Simulation summary

Within r2SCAN on HSE06 geometries, a Cu substitutional on In (Cu<sub>In</sub>) in c-In<sub>2</sub>O<sub>3</sub> (charge +1, spin 3/2, on the In site with 6 O at a mean 2.18 Å, about C1 symmetry, nucleus: In with 5 O at 2.09 to 2.18 Å, 3.49 Å from the atom with the most spin) (remark: the ground state is unsure) is found to have a ¹¹⁵In nuclear quadrupole coupling constant of -136 MHz and a net unpaired spin inside the atomic Voronoi polyhedron of -0.006 electrons.

A Ga vacancy (V<sub>Ga</sub>) in InGaZnO<sub>4</sub> (P2/m) (Ga and Zn ordered in rows, charge 0, spin 1/2, about C1 symmetry, nucleus: In with 6 O at 2.12 to 2.34 Å, 2.34 Å from the atom with the most spin) was studied in hybrid DFT (HSE06) (remark: the state is in doubt), where its ¹¹⁵In nuclear quadrupole coupling constant equals 215 MHz, its asymmetry of the EFG tensor equals 0.41, its net unpaired spin inside the atomic Voronoi polyhedron equals 0.008 electrons, its net s-electron spin within the atom's projector augmented-wave sphere equals -0.001 electrons, its site-projected net spin of p character (PAW sphere) equals 0.004 electrons and its d-projected spin magnetization within the atom's PAW sphere equals 0.007 electrons.